[r2SCAN+SOC] Rb3ErV2O8 (space group P-3m1), at the lattice parameters of K3ErV2O8: maximum spin magnetic moment on a single atom = 2.863 μB, largest magnitude of the atomic orbital moment μL = 0.961 μB
[DD-r2SCANH] AuC2N3 (space group Cmcm): computed bandgap energy = 3.94 eV
[SevenNet-l3i5+D3(BJ) (machine-learned potential)] Sb8S9 (space group R-3m), -2.4% uniaxial strain along [1-100]: cell volume per atom = 23.8 Å³ per atom
[PET-MAD-S 1.6 (machine-learned potential)] Hg3SeTe2 (space group Cc): formation energy = -0.22 eV atom⁻¹
[SevenNet-0 (machine-learned potential)] CaLaPTe (space group R3m): shear modulus (VRH average) = 25.09 GPa, Young's modulus (Voigt–Reuss–Hill average) = 64.81 GPa, elastic constant C11 = 84.22 GPa, elastic constant C12 = 34.16 GPa, elastic constant C13 = 37.94 GPa, elastic constant C33 = 78.14 GPa
[LDA] Cu2Pt (space group P-3m1): cell volume per atom = 12.4 Å³ per atom
[r2SCAN] Ti7Cr6 (space group R-3m): DOS near EF (about ±0.4 eV) = 1.163 states/eV per atom
[PET-MAD-S 1.6 (machine-learned potential)] CuNb13O33 (space group C2/m), (100) biaxial strain, ε = +3%: E_strained − E_unstrained = 19.66 meV per atom, mean in-plane stress σ∥ (positive = tensile) = 7.085 GPa